First-principles data

Compound, Symmetry, Method, Calculated bandgap [eV], measured
CsAgCl2, Cmcm, HSE06+D3, 3.81, "optical gap = 4.38 eV (powder, indirect, microcrystals grown with NaCl additive (Na/Ag = 0.5), Tauc plot)"
BiTaO4, C2/c, an optimally tuned hybrid with spin-orbit coupling, 3.96, BiTaO4 (phase not stated): band gap = 2.6 eV
LiBaScF6, No. 216, r²SCAN, 7.47, -
Cs3Bi, No. 225, HSE06, 0.96, band gap = 0.55 eV (β)
Ra3B2Se6, No. 167, HSE06, 3.32, -
orthorhombic ZnSnN2, No. 33, r²SCAN, 0.53, -
Na3LuF6, P21/c, r²SCAN, 6.79, -
Na3(BF4)F2, I-4, r2SCAN+rVV10, 6.67, -
Rb2HgS2, No. 139, r2SCAN+rVV10, 2.33, -
LiLaSnS4, No. 40, r2SCAN+rVV10, 2.75, -
Hf2SiAsTe2, P-4m2, r2SCAN+rVV10, 0.00, -
AlSnAsO6, No. 149, r²SCAN, 2.41, -